DFT results

formula	symmetry	theory	remark	result
F-43m CdTe(100) on Pm-3m BaSnO3(100)	-	r²SCAN+rVV10 with HSE06 band edges	-	valence offset (film less substrate) 2.27 eV; conduction offset (film less substrate) 0.981 eV
AsGe3P2	C2/m, no. 12	r²SCAN+rVV10	-	calculated band gap 0.7 eV
cubic Ag2O(100)/rhombohedral MgCO3(10-14) stack	-	r²SCAN+rVV10	-	work of separation 0.874 J/m²; shortest distance across 2.04 Å; interface dipole -0.662 eV
P-4m2 AlGaAs2(100) [zincblende (110)] on I-42d CuAlSe2(110)	-	r²SCAN+rVV10 with HSE06 band edges	-	valence offset (film less substrate) 0.603 eV; conduction offset (film less substrate) 0.0436 eV
hexagonal C(0001)/tetragonal GeO2(100)	-	r²SCAN+rVV10 with HSE06 band edges	this method failed a lab check: a barrier's change between two metals on one substrate	electron barrier -0.00130 eV; hole barrier 3.75 eV
cubic Ni3Ge(110)/hexagonal Ru(10-11) stack, coincidence cell 2	-	r²SCAN+rVV10	-	work of separation 5.15 J/m²; shortest distance across 2.39 Å; contact potential -0.244 eV
junction between β-AlxIn1−xGaO3 (x = 0.75) and β-Ga2O3, strained to β-Al0.75In0.25GaO3 (010)	-	a dielectric-dependent hybrid+SOC	-	electron barrier from the first layer into the second -0.518 eV; calculated first layer's gap 5.55 eV; calculated second layer's gap 5.05 eV
tetragonal CuInSe2(101) with a rhombohedral ZnPtF6(01-12) overlayer	-	r²SCAN+rVV10 with HSE06 band edges	-	valence offset (film less substrate) -3.02 eV; conduction offset (film less substrate) 0.506 eV
tetragonal Ca2ZnN2(001)/α-GaF3(01-12) stack	-	r²SCAN+rVV10	-	work of separation 0.791 J/m²; shortest distance across 2.23 Å; interface dipole -3.77 eV
cubic BeSe(100) with a tetragonal AlInP2(100) [zincblende (110)] overlayer	-	r²SCAN+rVV10 with HSE06 band edges	-	valence offset (film less substrate) 0.952 eV; conduction offset (film less substrate) -0.197 eV
orthorhombic As2O5(100)/cubic ZnS(100) stack	-	r²SCAN+rVV10	-	work of separation 1.30 J/m²; shortest distance across 1.91 Å; interface dipole 1.37 eV
P63/mmc AgAlO2(10-10) on R-3m Sr2NI(10-14)	-	r²SCAN+rVV10	-	work of separation 0.786 J/m²; shortest distance across 2.20 Å; interface dipole 0.366 eV